{"formula": "YMo2Ge2C", "sg": "P4/mmm", "xc": "r²SCAN", "EFG Vzz (Y) [×10²¹ V/m²]": -6.43, "asymmetry parameter of the electric field gradient at Y": 0.00, "EFG Vzz (Mo) [×10²¹ V/m²]": 17.9, "asymmetry parameter of the electric field gradient at Mo": 0.64, "abs(CQ) for Mo [MHz]": 9.53, "frequency of the uppermost Mo NQR line [MHz]": 2.68}
{"formula": "C₇H₈Cl₃N₄ORe", "sg": "P1̄", "xc": "r2SCAN+rVV10", "EFG Vzz (Re) [×10²¹ V/m²]": 35.2, "asymmetry parameter of the electric field gradient at Re": 0.08, "abs(CQ) for Re [MHz]": 1653, "frequency of the uppermost Re NQR line [MHz]": 495, "EFG Vzz (O) [×10²¹ V/m²]": -6.75, "asymmetry parameter of the electric field gradient at O": 0.06}
{"formula": "Mn-Fe-Ir compound Mn₃FeIr₄", "sg": "Pmmm", "xc": "r²SCAN", "EFG Vzz (Fe) [×10²¹ V/m²]": -3.06, "asymmetry parameter of the electric field gradient at Fe": 0.74}
{"formula": "K₃PO₄·7H₂O", "sg": "P2₁", "xc": "r²SCAN", "EFG Vzz (P) [×10²¹ V/m²]": 0.66, "asymmetry parameter of the electric field gradient at P": 0.41}
{"formula": "V-Rh-Zn compound VRh₅Zn₄", "sg": "P4/mmm", "xc": "r²SCAN", "EFG Vzz (V) [×10²¹ V/m²]": 2.45, "asymmetry parameter of the electric field gradient at V": 0.00, "abs(CQ) for V [MHz]": 3.08, "frequency of the uppermost V NQR line [MHz]": 0.661}
{"formula": "Rb2CuRhBr6", "sg": "P-3m1", "xc": "r2SCAN+rVV10", "EFG Vzz (Rb) [×10²¹ V/m²]": 1.96, "asymmetry parameter of the electric field gradient at Rb": 0.00, "abs(CQ) for Rb [MHz]": 6.31, "frequency of the uppermost Rb NQR line [MHz]": 3.16, "EFG Vzz (Cu) [×10²¹ V/m²]": 2.09, "asymmetry parameter of the electric field gradient at Cu": 0.00}
{"formula": "Bi₂La₆ON", "sg": "Fm3̄m", "xc": "r2SCAN+rVV10", "EFG Vzz (N) [×10²¹ V/m²]": 0.00}
{"formula": "Sr₂CaBiN (strontium calcium bismuth nitride)", "sg": "P4/mmm", "xc": "r2SCAN+rVV10", "EFG Vzz (N) [×10²¹ V/m²]": 0.67, "asymmetry parameter of the electric field gradient at N": 0.00, "abs(CQ) for N [MHz]": 0.329, "frequency of the uppermost N NQR line [MHz]": 0.247}
{"formula": "Sc₂TiNbN₄ (scandium titanium niobium nitride)", "sg": "P2/m", "xc": "r²SCAN", "EFG Vzz (Ti) [×10²¹ V/m²]": -1.15, "asymmetry parameter of the electric field gradient at Ti": 0.47, "abs(CQ) for Ti [MHz]": 6.85, "frequency of the uppermost Ti NQR line [MHz]": 1.43, "EFG Vzz (Nb) [×10²¹ V/m²]": -1.89, "asymmetry parameter of the electric field gradient at Nb": 0.88}
{"formula": "RaAg₄S₃ (radium silver sulfide)", "sg": "Cmcm", "xc": "r²SCAN", "EFG Vzz (Ra) [×10²¹ V/m²]": 7.67, "asymmetry parameter of the electric field gradient at Ra": 0.15}
{"formula": "RbCuTiSe2S", "sg": "Cmcm", "xc": "r²SCAN", "EFG Vzz (Se) [×10²¹ V/m²]": -3.96, "asymmetry parameter of the electric field gradient at Se": 0.24, "EFG Vzz (S) [×10²¹ V/m²]": -3.32, "asymmetry parameter of the electric field gradient at S": 0.16, "abs(CQ) for S [MHz]": 5.57, "frequency of the uppermost S NQR line [MHz]": 2.79}
{"formula": "Ca₂Cu₄SnSb₃ (calcium copper tin antimonide)", "sg": "P4̄m2", "xc": "r²SCAN", "EFG Vzz (Ca) [×10²¹ V/m²]": 0.96, "asymmetry parameter of the electric field gradient at Ca": 0.27, "abs(CQ) for Ca [MHz]": 0.947, "frequency of the uppermost Ca NQR line [MHz]": 0.201, "EFG Vzz (Sn) [×10²¹ V/m²]": -21.6, "asymmetry parameter of the electric field gradient at Sn": 0.00}
{"formula": "Ca₃MgMnO₆ (calcium magnesium manganese oxide)", "sg": "R3̄c", "xc": "r2SCAN+U", "EFG Vzz (O) [×10²¹ V/m²]": 5.67, "asymmetry parameter of the electric field gradient at O": 0.19, "abs(CQ) for O [MHz]": 3.51, "frequency of the uppermost O NQR line [MHz]": 1.05}
{"formula": "ThIn3", "sg": "Pm-3m", "xc": "r²SCAN", "EFG Vzz (Th) [×10²¹ V/m²]": 0.00, "EFG Vzz (In) [×10²¹ V/m²]": 14.6, "asymmetry parameter of the electric field gradient at In": 0.00, "abs(CQ) for In [MHz]": 272, "frequency of the uppermost In NQR line [MHz]": 45.3}
{"formula": "K2PuZrTe4", "sg": "P2/m", "xc": "r2SCAN+rVV10", "EFG Vzz (Zr) [×10²¹ V/m²]": -2.67, "asymmetry parameter of the electric field gradient at Zr": 0.15, "abs(CQ) for Zr [MHz]": 11.3, "frequency of the uppermost Zr NQR line [MHz]": 3.39}
{"formula": "IrZn₂Si (iridium zinc silicide)", "sg": "P6₃/mmc", "xc": "r²SCAN", "EFG Vzz (Zn) [×10²¹ V/m²]": -2.62, "asymmetry parameter of the electric field gradient at Zn": 0.00, "abs(CQ) for Zn [MHz]": 7.72, "frequency of the uppermost Zn NQR line [MHz]": 2.31, "EFG Vzz (Si) [×10²¹ V/m²]": 8.26, "asymmetry parameter of the electric field gradient at Si": 0.00}